Calculated properties

[DFT-HSE06] V_O–S complex near the a-HfO₂/a-In₂O₃ interface, distance from interface 1 into the amorphous HfO₂: 1.0 Å (remark: one site in one model; a metastable level; includes a wider rearrangement of the stack; its depth differs with its charge; this method missed its lab check): thermodynamic transition level ε(+6/+4) relative to the valence band maximum of amorphous In₂O₃ = 1.52 eV